Calculated properties

Within r²SCAN, the P_S–v_S center in 2H-moly disulfide (2H polytype, at the measured lattice, charge -1) (remark: such values missed their lab check, which had only other elements) is found to have an initial-state Mo 3d core-level shift ΔEB with respect to the perfect crystal for the atom at 1.8 Å from the defect centre of -0.73 eV, an initial-state chemical shift of the S 2p binding energy with respect to the defect-free host, averaged over 2 atoms located 2.7 Å from the center of the defect of -0.41 eV, an initial-state Mo 3d BE shift vs. pristine bulk (one atom at 2.9 Å from the defect center, lower-valued of 2 distinct environments there) of -0.68 eV, a Mo 3d BE(defective) − BE(pristine), initial state only, single atom, higher-valued of 2 kinds of site at 2.9 Å from the defect centre of -0.47 eV, an initial-state S 2p BE shift vs. pristine bulk (one atom at 3.5 Å from the defect center, lower-valued of 2 distinct environments there) of -0.56 eV and a S 2p BE(defective) − BE(pristine), initial state only, single atom, higher-valued of 2 kinds of site at 3.5 Å from the defect centre of -0.40 eV.